Computed values

| crystal | space group | theory | band gap calculated with HISS [eV] |
|---|---|---|---|
| Ba₁₉Se₂₁ | P1̄ | HISS | 2.39 |